Computed values

DFT-r2SCAN run on (011̄1) Cu₂S₃ surface (space group P3m1) finished: surface energy = 0.34 J m⁻²
DFT-r2SCAN run on (102) NaLiO surface (space group Pnma) finished: surface energy = 0.75 J m⁻²